Simulation summary

r2SCAN on HSE06 geometries predicts that a defect pair of Ga-site Al and Ga-site Cd (AlGa–CdGa) in GaN (charge 0, spin 1/2, about Cs symmetry, nucleus: Ga with 4 N at 1.93 to 1.95 Å, 1.94 Å from the atom with the most spin, mean of 2 alike) has a C_Q(⁶⁹Ga) of 8.64 MHz and a net unpaired spin inside the atomic Voronoi polyhedron of -0.004 electrons.

harmonic transition-state theory on rev-vdW-DF2 gives the decomposition of chemisorbed or physisorbed SiClF2 to surface-bound SiClF and F on Si/Ti-terminated Ti5Si3(0001) (remark: this method missed its lab check on barriers; the program warned about an electronic state; no saddle was found on the path) a log10 of the forward rate coefficient in s⁻¹ at 200 °C of 8.6, a log10 of the forward rate coefficient in s⁻¹ at 300 °C of 9.6, a log10 of the forward rate coefficient in s⁻¹ at 400 °C of 10.2 and a log₁₀(k_−1/s⁻¹), reverse step, per site with θ = 1 for each reacting adsorbate, T = 300 °C of 0.7.

r2SCAN ΔSCF on r2SCAN+rVV10 geometries gives a Cl atom (in Cl3Si; bonded to Si; Cl-Si 2.01 Å; one of 2 alike) of the adsorbed product of the step Si2Cl6 → SiCl3* + SiCl3* (SiCl3 = trichlorosilyl) on TiO2(110) (rutile, clean surface) (coverage 0.87 per nm²) (remark: not checked against measurements; the product may have lower forms) a Cl 2p3/2 XPS chemical shift referenced to the Cl atom bonded to Si in the free Si2Cl6 molecule of -1.04 eV, an initial-state contribution to the Cl 2p3/2 core-level shift relative to Cl bonded to Si in gas-phase Si2Cl6 of -0.06 eV and a screening contribution to the Cl 2p3/2 binding energy shift with respect to Cl bound to Si in gaseous Si2Cl6 of -0.98 eV.

rev-vdW-DF2 with HSE06 band edges predicts that O-site As (AsO) in ζ-Nb2O5 (on the 8f site with 2 Nb neighbours at a mean 1.94 Å, with the pure elements as reservoirs) (remark: a lower state may be missing; not checked against measurements) has a formation energy for E_F in the middle of the band gap of 1.23 eV and a preferred defect charge q with the electron chemical potential at mid-gap of 5 e.

r2SCAN+rVV10 predicts that the reaction Sn-O + NH3 → Sn-NH2 + H-O of one molecule with one Sn-O bond in amorphous SnO2 (at one 2.12 Å bond picked as typical, with the attacked Sn bonded to 6 O, and the leaving O to 4 Sn at angles of 95°, 100° and 117° to the bond) (remark: this method missed its lab check on reaction energies; a learned potential made the glass; other bonds change too; the search is unsure in glasses with a metal) has an energy of the product minus that of the free molecule plus the empty glass of 2.03 eV.

HSE06 ΔSCF on r2SCAN+rVV10 geometries gives a surface F atom (bonded to Hf; 0.5 Å below the adsorbate-free surface's top heavy atom) beside intact adsorbed W(CO)6 on monoclinic HfO2 (-111) surface after fluorination (18.3 × 10¹⁴ F atoms/cm²) (coverage 0.76 per nm²) (remark: its lab check passed, but had no case like this; the surface is metastable, as it has a lower form; a bond of the surface opens) an E_B(F 1s) (adsorbate-free surface E_vac = 0, calibrated to one experimental line) of 691.08 eV.

RPBE//rev-vdW-DF2 gives splitting of chemisorbed NiHCl into adsorbed NiCl and a hydrogen adatom on Al-terminated Ni2Al3(10-11) (remark: this method puts whole depositions too far uphill) a surface reaction energy ΔE, each adsorbate in its own cell of -0.10 eV.

HSE06 on r2SCAN geometries gives an O atom (bonded to 2 In and 2 Zn; 3.22 Å from the defect) at an O vacancy holding one H (charge +1; as H on metal; the missing O was bonded to 1 In, 1 Ga and 1 Zn; nearest metals Ga at 1.7 Å, Zn at 1.8 Å, In at 2.3 Å, Zn at 3.4 Å and In at 3.5 Å) in amorphous In-Ga-Zn oxide (In:Ga:Zn = 5:1:3) (remark: such values missed their lab check; a learned potential made the glass) a C_Q (e²qQ/h) of ¹⁷O of 3.33 MHz.

r2SCAN+rVV10//rev-vdW-DF2 predicts that Si2H6(a) → SiH3SiH2(a) + H(a) on Ir(211) precovered with 1.6 hexafluoroacetylacetonato ligands/nm² (1.82 nm² cell, hfac: hexafluoroacetylacetonate) (remark: not checked against measurements; it may split as it lands; a bond is so stretched that an adsorbate may be little more than its pieces) has a surface reaction energy ΔE, each adsorbate in its own cell of -3.01 eV.

HSE06-D3(BJ)//r2SCAN+rVV10 with a ωB97M-V cluster correction predicts that the etch step (*N)2(*NH)SiH + HF(g) + HF(g) → (*N)2SiHF···*NH2 + HF(g) (HF adding across the Si-N back bond (to *NH), with a second HF as the proton's relay) on (0001) face of β-Si3N4 carrying 6.0 Si–H and 6.0 NH per nm² (1.50 nm² cell) (remark: r2SCAN+rVV10 missed its lab check on barriers) has an E_act (adsorbed reactants → TS) of 0.57 eV, a barrier height relative to the separated reactants of -0.29 eV, a transition-state energy relative to the adsorbed products of 0.15 eV and a largest forward energy span between any two states of the reaction profile, including desorption of 0.91 eV.

r2SCAN ΔSCF on HSE06 geometries predicts that a Si atom (bonded to 4 N at 1.73 to 1.80 Å; 1.8 Å from the defect's centre; 1.2 Å into the amorphous Si3N4 from the interface at the N face (000-1) of Al0.25Ga0.75N) at an N dangling bond (backed by two Ga and one Al) (charge +1; 0.6 Å into the Al0.25Ga0.75N from the interface at the N face (000-1) of Al0.25Ga0.75N) in a stack of Si3N4 on polar Al0.25Ga0.75N surfaces (remark: atoms' shifts narrowly missed their lab check; one small model of the interface; the defect has rebonded away from its first site; the frozen core made Si's shifts 12% too large in test molecules) has a ΔBE (Si 2p, same atom, with defect minus without) of 0.70 eV.

LAK ΔSCF on r2SCAN geometries gives an In atom (with a share of the trapped electrons; neighbours O at 2.02, 2.16 and 2.29 Å; nearest metal In at 2.89 Å; 2.79 Å from the defect) at interstitial H (charge -1; as a hydroxyl; nearest metals Zn at 2.6 Å, In at 2.6 Å, In at 2.7 Å, In at 2.8 Å and In at 2.8 Å) in amorphous In-Zn oxide (In:Zn = 5:1) (remark: not checked against measurements; a learned potential made the glass; it may ionize in a larger cell; metals trap two of the electrons, and in HSE06 such forms are almost never as stable as charge +1; includes a lasting rearrangement of the glass; without the cell's charged background, about 0.2 eV higher per unit of positive charge) an In 3d XPS binding energy shift vs. the mean over In atoms in the defect-free film of -0.31 eV.

r²SCAN predicts that TiB2 (No. 191) (AlB2-type structure, in tension along [10-10], other stresses relaxed) has a true tensile stress at 15% strain of 54.0 GPa, a true tensile stress at 16.2% strain of 53.6 GPa and a true tensile stress at 17.5% strain of 52.1 GPa.

r²SCAN predicts that an In atom (bonded to 6 O; 3.98 Å from the defect) at an O vacancy (charge +2; the missing O was bonded to 2 In and 1 Zn; nearest metals In at 2.1 Å, Zn at 2.2 Å, In at 2.3 Å, Zn at 2.6 Å and Zn at 3.2 Å) in amorphous indium-zinc oxide (1:2 In:Zn) (remark: such values missed their lab check, which had only other elements; a learned potential made the glass) has a ¹¹⁵In C_Q of -155 MHz and an electric-field-gradient (EFG) asymmetry η of 0.47.

TASK predicts that a Ga vacancy with added H near the interface of amorphous SiO2 on β-Ga2O3(-201) (2.5 Å into the β-Ga2O3 from interface 1) (remark: one site in one model; a metastable level in HSE06; includes a wider rearrangement of the stack; the same calculation in HSE06 missed its lab check) has an ε(0/-1) above the β-Ga2O3 valence band maximum of 1.31 eV.

HSE06 ΔSCF predicts that an added B atom (bonded to 1 O at 1.37 Å and 2 N at 1.46 to 1.51 Å; 4.0 Å into the amorphous Si4O5N2 from the interface) at a Si dangling bond (backed by two N and one O) with B in place of the Si (charge 0; 4.0 Å into the amorphous Si4O5N2 from the interface) in a stack of Si4O5N2-covered Si(001) (remark: atoms' shifts narrowly missed their lab check; one small model of the interface) has a Si-VBM-referenced B 1s binding energy E_b with single-line calibration to experiment of 192.08 eV.

HSE06 gives Ge-site Cd (CdGe) in tetragonal GeO2 (in its lowest form at each charge) (remark: not checked against measurements) an Ω_rel for q = -1 with E_F at the valence-band maximum of 13.7 Å^3 and a relaxation volume (charge state -1, electron reservoir at the CBM) of 5.2 Å^3.

ωB97M-V/C-PCM//B3LYP-D4 predicts that Ge–Si bond scission in GeH(OH)2-SiH3, a molecular model of SiGe, via acidic hydrolysis with H3O⁺ in water (3 further explicit waters, etchant at 1 mol/L, dissociative path) (remark: this method missed its lab check; no saddle was found, so a constrained structure stands in for it; probably too high, as the hydronium must stay beside the bond) has a ΔG‡(TS2) with respect to the separated reactants for Ge–O bond formation at 25 °C of 141.6 kJ mol⁻¹.

RPBE//rev-vdW-DF2 predicts that the reaction 1/2 [RhCl(CO)2]2(g) + 2 AlI3(g) → RhAl(s) + AlClI2(g) + 2 CO(g) + 2 I2(g) (remark: this method missed its lab check, putting depositions too far uphill) has a Gibbs free energy change at 300 °C for gaseous reactants and products each at 1 bar of 0.36 eV and a Gibbs free energy change at 400 °C for gaseous reactants and products each at 1 bar of 0.05 eV.

LDA on r2SCAN+rVV10 geometries predicts that a vacuum-separated HfO2 (111) slab containing 6 cation planes and constructed from the non-centrosymmetric orthorhombic structure (space group Pca2_1) (polar axis c, with 1 × (OH⁻ added on the positive face and H⁺ added on the negative face), doped with 2 Al for Hf and 1 O vacancy per 45 Å² cell, dopants in the outermost cation layer at the polarization's negative face) (remark: the same calculation in r2SCAN+rVV10 missed its lab check; includes a lasting rearrangement of the host; the doped film is only metastable with the dopants in the middle) has a segregation energy E_seg relative to the slab centre (negative = favourable) of -0.701 eV per Al.

optB88-vdW on rev-vdW-DF2 geometries gives an ordered monolayer of the silanetriol C4H12O3Si (O-H* + R-Si(OH)3 → O-Si(OH)2R* + H2O, R = butyl) on 4H-SiC(0001) with one OH on every top-layer Si atom (4.88 molecules per nm², 2 per cell) (remark: this kind of calculation missed its lab check; on the hexagonally stacked one of this polytype's two terraces; such changes were mostly too negative; the silanes aren't cross-linked; the uncoated slab has two close forms, which differ in work function) a vacuum level shift ΔE_vac on coating, excluding band bending of -0.29 eV.

a collision-limit estimate on CCSD(T)//PBE0-D3(BJ) with Lindemann falloff predicts that the gas-phase reaction PtCl2 → PtCl + Cl (remark: not checked against measurements; the program warned about an electronic state; spin-orbit coupling is treated only roughly) has a log k upper limit (base 10, k in s⁻¹) at 300 °C and 100 Pa N2 of -19.0.

RPBE//r2SCAN+rVV10 gives the reaction 1/2 Cl2(g) → Cl(surface) on tantalum (110) surface, bare before adsorption, with 19.6 × 10¹⁴ Cl atoms/cm² adsorbed (0.92 nm² cell) (remark: r2SCAN+rVV10 missed its lab check; a rebuilt layer, which a real surface needn't reach) an average reaction energy from zero to this coverage of -1.67 eV and a mean energy change of the reaction on going from 13.0 nm⁻² to this coverage of -1.03 eV.

rev-vdW-DF2 predicts that gaseous Ga2(C6H12NO)2(Me)4 (C6H12NO has SMILES CC([O-])=NC(C)(C)C) (from the crystal with space group P-1, hypothetical packing copied from the Al analogue) (remark: a free molecule has an imaginary mode) has a lowest normal-mode frequency (harmonic) of 13 cm^-1.

rev-vdW-DF2 predicts that the elementary step SiH3Cl* → SiH3* + Cl* on the Si termination of tetragonal MoSi2(112) at 16.9 nm⁻² F precoverage (1.24 nm² cell) (remark: the layer has a lower arrangement that the search missed; the surface itself rearranges; may include a further rebuilding of the surface) has a length of the breaking Si-Cl bond in the transition state of 2.88 Å, an absolute value of the transition-state imaginary frequency, frozen slab of 149 cm^-1, a total net Bader charge of the adsorbed species in the TS geometry of -0.26 e and a ZPE correction to the forward barrier of -0.02 eV.

HSE06 ΔSCF on r2SCAN+rVV10 geometries predicts that a surface O atom (bonded to Si, and to Si of the adsorbate; level with the adsorbate-free surface's top heavy atom) beside the adsorbed product of the step O-SiH2I* + O3 → O-SiHI(OOOH)* (earlier: SiH2I2 binds at O-H and loses I as HI) on hydroxylated α-cristobalite SiO2(101) (single silanols, 4.9 OH/nm²) (coverage 0.61 per nm²) (remark: its lab check passed, but had no case like this; the product may have lower forms) has an E_B(O 1s) (adsorbate-free surface E_vac = 0, calibrated to one experimental line) of 538.24 eV and an O 1s binding energy shift relative to the substrate peak of 0.29 eV.

PBEsol predicts that a freestanding 1.19 nm thick membrane with (0001) surface orientation, made of Co (No. 194) (6 atomic layers, with 9.6 F atoms/nm² adsorbed in an ordered layer on the top face) has an optimized spacing between layers 1 and 2, counted from the top surface of 1.949 Å, an optimized spacing between layers 2 and 3, counted from the top surface of 2.008 Å and an optimized spacing between layers 3 and 4, counted from the top surface of 1.957 Å.

transition-state theory on rev-vdW-DF2 with r2SCAN+rVV10's prefactor gives an isolated V adatom on H-covered Ru(0001) (1 ML H, fcc sites) (remark: the same calculation in r2SCAN+rVV10 missed its lab check on barriers) a site-to-site jump frequency per path along the easiest direction at 25 °C of 0.44 s⁻¹, a site-to-site jump frequency per path along the easiest direction at 100 °C of 200 s⁻¹, a site-to-site jump frequency per path along the easiest direction at 250 °C of 210000 s⁻¹ and a site-to-site jump frequency per path along the easiest direction at 400 °C of 9.9e+06 s⁻¹.

optB86b-vdW gives a bilayer of H-MoSeTe (Se-Mo-Te from the bottom) in AbA BcB stacking (sites lettered from the bottom, anions in capitals) (remark: not checked against measurements; sensitive to the choice of valence shells) an interlayer spacing d (between the facing atomic planes) of 3.263 Å.

r2SCAN+rVV10 predicts that the reaction 1/2 H2(g) → H(surface) on niobium (110) surface, bare before adsorption, with 19.6 × 10¹⁴ H atoms/cm² adsorbed (0.92 nm² cell) (remark: this method missed its lab check) has an average reaction energy from zero to this coverage of -0.90 eV and a mean energy change of the reaction on going from 13.0 nm⁻² to this coverage of -0.58 eV.

TASK predicts that V_O–2H complex near the interface of a-Al2O3 on a-SiO2 (0.5 Å into the amorphous SiO2 from interface 1) (remark: one site in one model; includes a wider rearrangement of the stack; the same calculation in HSE06 missed its lab check) has a +2/0 trap level above the valence band edge of amorphous Al2O3 of 2.07 eV.

r²SCAN gives a Zn atom (bonded to 4 O; to 5 O without the defect; 1.98 Å from the defect) at an O vacancy (charge +2; the missing O was bonded to 1 Ga and 3 Zn; nearest metals Ga at 1.8 Å, Zn at 2.0 Å, Zn at 2.3 Å, Zn at 2.5 Å and Ga at 2.9 Å) in amorphous In-Ga-Zn-O (In:Ga:Zn = 1:1:4) (remark: not checked against measurements; a learned potential made the glass; without the cell's charged background, about 0.2 eV higher per unit of positive charge; with the core hole its sign may differ) a Zn 1s XPS binding energy shift (initial-state approximation) referenced to the mean of all Zn sites in the defect-free film of 0.84 eV and a ΔE_B(Zn 1s, initial state) with respect to the same site in the defect-free cell of 0.72 eV.